First-principles data

Within PET-OMat-S+D3(BJ) (machine-learned potential), Ca$_3$Hf$_2$TiIr$_3$Ga$_3$ in Imm2 is found to have a v$_t$ (polycrystal) of 2.212 km s⁻¹ and an elastic-constant Debye temperature T$_D$ of 286.9 K.

Within PBEsol, Ta$_4$Re$_2$MoIr intermetallic in Pmmm is found to have a v$_t$ (polycrystal) of 2.703 km s⁻¹ and an elastic-constant Debye temperature T$_D$ of 356.7 K.

Within PBEsol, CrGeO4 in I41md is found to have a v$_t$ (polycrystal) of 4.818 km s⁻¹ and an elastic-constant Debye temperature T$_D$ of 758.0 K.

the cesium actinium yttrium telluride Cs$_4$Ac$_3$YTe$_8$ in C2/m was studied in MACE-MPA-0 (machine-learned potential), where its v$_t$ (polycrystal) equals 1.607 km s⁻¹ and its elastic-constant Debye temperature T$_D$ equals 149.3 K.

ordered Mg0.125Hg0.125Zn0.75Se0.125S0.125Te0.75 in Cm was studied in SevenNet-l3i5 (machine-learned potential), where its v$_t$ (polycrystal) equals 1.825 km s⁻¹ and its elastic-constant Debye temperature T$_D$ equals 198.3 K.

Ca6SeTeS4 in C2 was studied in PET-OMat-S (machine-learned potential), where its v$_t$ (polycrystal) equals 3.285 km s⁻¹ and its elastic-constant Debye temperature T$_D$ equals 368.3 K.

Within PBEsol, Pd$_4$Ni$_5$ intermetallic in I4/mmm is found to have a v$_t$ (polycrystal) of 2.814 km s⁻¹ and an elastic-constant Debye temperature T$_D$ of 405.8 K.

CsTl2NbTeSe3 in Cm was studied in PET-OMat-S (machine-learned potential), where its v$_t$ (polycrystal) equals 0.970 km s⁻¹ and its elastic-constant Debye temperature T$_D$ equals 95.15 K.

Within r2SCAN, the yttrium scandium aluminum oxide Y$_3$ScAl$_4$O$_{12}$ in Pm is found to have a v$_t$ (polycrystal) of 4.951 km s⁻¹ and an elastic-constant Debye temperature T$_D$ of 760.7 K.

Within HSE06, La$_3$Al$_4$ intermetallic in Immm is found to have a v$_t$ (polycrystal) of 2.709 km s⁻¹ and an elastic-constant Debye temperature T$_D$ of 294.1 K.

Within PBEsol, Ga4BNP4 in Cm is found to have a v$_t$ (polycrystal) of 3.879 km s⁻¹ and an elastic-constant Debye temperature T$_D$ of 505.5 K.

ZrTi2Pt9 in P-3m1 was studied in EAM (force field), where its v$_t$ (polycrystal) equals 1.343 km s⁻¹ and its elastic-constant Debye temperature T$_D$ equals 179.9 K.

Within MACE-MPA-0 (machine-learned potential), the cesium potassium sodium arsenide CsKNa$_{10}$As$_4$ in C2/m is found to have a v$_t$ (polycrystal) of 1.893 km s⁻¹ and an elastic-constant Debye temperature T$_D$ of 197.2 K.

Within MACE-MPA-0 (machine-learned potential), the rubidium copper gold oxide Rb$_4$Cu$_3$AuO$_8$ in Cm is found to have a v$_t$ (polycrystal) of 1.871 km s⁻¹ and an elastic-constant Debye temperature T$_D$ of 226.2 K.

Pd$_4$Fe$_7$PtCo$_4$Ni$_4$ in I4mm was studied in PET-OMat-S (machine-learned potential), where its v$_t$ (polycrystal) equals 2.128 km s⁻¹ and its elastic-constant Debye temperature T$_D$ equals 308.3 K.

Within PET-OMat-S (machine-learned potential), Mg$_2$Hf$_2$SbAs in Cmcm is found to have a v$_t$ (polycrystal) of 2.041 km s⁻¹ and an elastic-constant Debye temperature T$_D$ of 242.6 K.